First-principles data

Calculations on spinel LiO₄Ti₂ (-0.75% biaxial strain in the (001) plane) with GGA-PBEsol yield a density of states within about 0.4 eV of the Fermi level of 0.335 states/eV per atom, an energy relative to the unstrained cell of 0.896 meV/atom and a mean in-plane stress, positive in tension of -1.582 GPa.

Calculations on Cs₂NbO₆Ta (Pmm2, #25) with GGA-PBEsol yield an elastic Debye temperature of 295.6 K.

Calculations on rock-salt BrLi (Fm-3m, #225) with PBE+D3 yield a calculated band gap of 5.03 eV. When BrLi (Fm-3m) is measured, the band gap is 7.6 eV (NaCl structure).

With GGA-PBEsol, we obtain for CCa₄I₄ (I4/mmm, #139) a formation energy of -1.08 eV per atom.

With GGA-PBE, we obtain for CoSi (Fm-3m) (remark: doubtful: it includes the strain energy of another functional's geometry) an energy relative to the P213 structure of 703.6 meV/atom.

With PBE+D3(BJ), we obtain for BiSb3Te6 (R3m) (-1% uniaxial strain along [1-100]) a volume of 31.9 Å³ per atom.

With GGA-PBEsol, we obtain for MnCo2B (Pnma) a density of 8.166 g/cm³, a mean distance to the nearest neighbour of 2.050 Å, a lattice constant a of 5.236 Å, a lattice constant b of 6.484 Å, a lattice constant c of 4.399 Å and a mean distance from the Mn site to its 2 nearest neighbours of 2.133 Å.

With GGA-PBE, we obtain for Ba₂FeO₆Ta (P4/mmm, #123) (remark: doubtful: it includes the strain energy of another functional's geometry) a formation energy of -2.58 eV per atom.

With HSE06@PBE, we obtain for monoclinic WO3 (P21/c) (+0.8% uniaxial strain along [001]) (remark: doubtful: the cells may differ in a second way, such as a distortion that only some of them made, so their differences needn't come from the stated change) a calculated band gap of 2.74 eV. Experiment gives WO3 (P21/c) a band gap of 2.6 eV (n-type).

With PBE+D4, we obtain for MgO₃Zn₂ (P-3m1, #164) (at 12 GPa) a lowest optical phonon at the zone centre (negative if imaginary) of 132.8 cm⁻¹ and a mean electronic relative permittivity of 4.342.

Calculations on HgPbSe₂ (R3m, #160) with LDA yield a formation energy of -0.25 eV per atom.

With RPBE, we obtain for pyrochlore-type La₂O₇Zr₂ (+3% uniaxial strain along [001]) a calculated band gap of 4.01 eV.

With GGA-PBE, we obtain for Hf₂V (P-3m1, #164) (-1% biaxial strain in the (0001) plane) a density of states within about 0.2 eV of the Fermi level of 1.035 states/eV per atom, an energy relative to the unstrained cell of 2.521 meV/atom and a mean in-plane stress, positive in tension of -1.996 GPa.

With GW (G0W0 from PBE), we obtain for KNbO₃ (Pm-3m, #221) a calculated smallest direct gap of 2.986 eV.

With GGA-PBE, we obtain for AsBa₂Br₂Cs (P-6m2, #187) (-0.75% biaxial strain in the (0001) plane) a calculated smallest direct gap of 1.043 eV.

With GGA-PBE, we obtain for HfO₈Ti₂Zr (Pm, #6) a hole mass (harmonic mean over directions) of 1.840 m_e.

With GGA-PBE, we obtain for CoGe₄Ni₂Pd (Pm, #6) (on the lattice of PtPdNi2Ge4) (remark: doubtful: the average over energy may be far from the value at the Fermi level itself, and can even change the other way) a density of states within about 0.2 eV of the Fermi level of 0.370 states/eV per atom.

With BLYP+D3(BJ), we obtain for Ag₇CuO₄ (R-3m, #166) (+2% biaxial strain in the (10-10) plane, other dimensions held) an energy relative to the unstrained cell of 6.160 meV/atom and a mean in-plane stress, positive in tension of 2.729 GPa.

With GGA-PBEsol, we obtain for AlGa₂InO₈Zn₂ (Pm, #6) a calculated band gap of 1.46 eV.

Calculations on AgWO3 (Pm-3m) with GGA-PBEsol yield a density of states within about 0.2 eV of the Fermi level of 0.223 states/eV per atom, a shear modulus (Hill average) of 59.23 GPa, a Young's modulus (Hill average) of 164.3 GPa, an elastic constant C11 of 467.6 GPa, an elastic constant C12 of 128.2 GPa and an elastic constant C44 of 23.82 GPa.

Calculations on Co₂Mn₂N (P4/mmm, #123) (+2% biaxial strain in the (110) plane) with r²SCAN yield a net magnetic moment of 1.94 μB per atom.

Calculations on HfO₄Sn (P-4m2, #115) with vdW-DF-C09 yield a hole mass (harmonic mean over directions) of 1.691 m_e.

With LDA, we obtain for Br₅Cs₃Zn (I4/mcm, #140) (remark: doubtful) a hole mass (harmonic mean over directions) of 1.639 m_e.

With PET-OMat-S (machine-learned potential), we obtain for SrHfO3 (Pnma) (+2.4% biaxial strain in the (001) plane) a volume of 14.3 Å³ per atom.

With PBE+D3(BJ), we obtain for Mo2Re2S5Se3 (Cm) (+3.6% biaxial strain in the (100) plane) a lattice constant a of 24.86 Å, a lattice constant b of 3.269 Å, a lattice constant c of 5.696 Å, a density of 7.077 g/cm³, a mean distance to the nearest neighbour of 2.433 Å and a shortest distance from Se to its first shell of neighbours of 2.517 Å.

Calculations on ClSSb (Pnma, #62) (on the lattice of SbSBr) with PBE+D3(BJ) yield a mean distance to the nearest neighbour of 2.604 Å and a mean distance from the Cl site to its 2 nearest neighbours of 2.800 Å.

With Stillinger-Weber (force field), we obtain for Hg₂S₄SeZn₃ (R3m, #160) an elastic constant C44 of 24.09 GPa.

Calculations on Cs4SnPI3 (P-6m2) (+1.5% uniaxial strain along [0001]) with PBE+D3 (remark: doubtful) yield an energy relative to the unstrained cell of 1.760 meV/atom.

Calculations on Ruddlesden-Popper Sr2TiO4 (I4/mmm) with SevenNet-0 (machine-learned potential) yield a lowest optical phonon at the zone centre (negative if imaginary) of 100.0 cm⁻¹.

With GGA-PBEsol, we obtain for a 2D form of H₆Na₂Se₆Sn (remark: doubtful) a hole mass (harmonic mean over directions) of 1.280 m_e.

Calculations on Al₆Ru₃Ti (Amm2, #38) (+2% biaxial strain in the (010) plane) with r²SCAN+rVV10 yield a density of states within about 0.2 eV of the Fermi level of 0.361 states/eV per atom.

With HSE03, we obtain for HLiO₆V₂ (R3, #146) a calculated smallest direct gap of 3.514 eV.